Computed values

formula	case	theory	remark	result
low-density amorphous InGaZnO$_{4}$ (4.75 g/cm³)	Ga atom (neighbours O at 1.82, 1.85 and 1.88 Å; H at 1.62 Å; nearest metal Zn at 2.96 Å; 1.62 Å from the defect) at an O vacancy holding two H (charge +2; as one H on metal and a hydroxyl; the missing O was bonded to 2 In, 1 Ga and 1 Zn; nearest metals Zn at 2.0 Å, Ga at 2.1 Å, In at 2.6 Å, In at 2.7 Å and Ga at 3.3 Å)	HSE06 ΔSCF on r2SCAN geometries	not checked against measurements; a learned potential made the glass; without the cell's charged background, about 0.2 eV higher per unit of positive charge	core-electron binding energy shift ΔCEBE of Ga 2p from the Ga mean in the defect-free film 0.23 eV
Ga$_{2}$O$_{3}$ with an amorphous structure	Ga atom (with a share of the trapped electrons; neighbours O at 1.84, 1.90 and 1.96 Å; nearest metal Ga at 2.46 Å; 4.71 Å from the defect) at an O vacancy holding one H (charge -1; as H on metal; the missing O was bonded to 3 Ga; nearest metals Ga at 1.7 Å, Ga at 1.8 Å, Ga at 2.5 Å, Ga at 3.0 Å and Ga at 3.7 Å)	HSE06 ΔSCF on r2SCAN geometries	not checked against measurements; a learned potential made the glass; metals trap two of the electrons, and in HSE06 such forms are almost never as stable as charge +1; without the cell's charged background, about 0.2 eV higher per unit of positive charge	core-electron binding energy shift ΔCEBE of Ga 2p from the Ga mean in the defect-free film -0.47 eV
GaN capped with SiO$_{2}$ on its polar surfaces	Ga atom (bonded to 4 N at 1.90 to 1.93 Å; 1.9 Å from the defect's centre; 1.5 Å into the GaN from the interface at the N face (000-1) of GaN) at an N dangling bond (backed by three Ga) (charge 0; spin moment 1 μB; 1.0 Å into the GaN from the interface at the N face (000-1) of GaN) in a stack	HSE06 ΔSCF	atoms' shifts narrowly missed their lab check; one small model of the interface; the mean of any spin-split line	change in the same atom's Ga 2p binding energy on introducing the defect -0.05 eV